DFT results

When N-for-O substitution in a monoclinic HfO2(010) stack with TiN(001) electrodes on both sides and 3.7 extra O per nm² (10.0 Å from the electrode's outer plane at interface 1, in the monoclinic HfO2, at a site bonded to 3 Hf, 9.4×10¹³ per cm²) is calculated with HSE06 (remark: one site in one model; not checked against measurements), the formation energy at the electrode's Fermi level (against N2 molecules and O2 molecules) is 3.97 eV.